| Formula | Space group | measured | Theory | Psp [μC cm⁻²] |
|---|---|---|---|---|
| CdZnO2 | Pmc21 | - | r2SCAN, at 0 K, by one route | 61.1 |
| NbSI3 | No. 5 | - | r2SCAN+rVV10, at 0 K, by one route | 33.0 |
| hexagonal TiZnO3 | - | - | r2SCAN, at 0 K, by one route | 0 |
| Pb2FeNbO6 | I4mm | PbFe0.5Nb0.5O3 (alloy, perovskite): spontaneous polarisation 65 μC/cm² (film, saturation polarisation, approximate) | r2SCAN+U, at 0 K, by one route | 96.5 |
| In4CuK3Se8 | No. 4 | - | r2SCAN+rVV10, at 0 K, by one route | 3.0 |
| Bi2Ge3Se6 | No. 8 | - | r2SCAN+D4, at 0 K, by one route | 39.4 |
| MnLiF3 | No. 158 | - | r2SCAN+U, at 0 K, by one route | 56.6 |
| LiNbO3-type TiMgO3 | No. 161 | - | r2SCAN+U, at 0 K, by one route | 105.4 |
| ScGaO3 | R3c | - | r2SCAN, at 0 K, by one route | 108.9 |
| Sn5P12S5 | No. 6 | - | r2SCAN+rVV10, at 0 K, by one route | 34.0 |
| SbO2 | No. 33 | - | r2SCAN, at 0 K, by one route | 5.8 |
| TiMnBi2O6 | No. 146 | - | r2SCAN+U, at 0 K, by one route | 109.5 |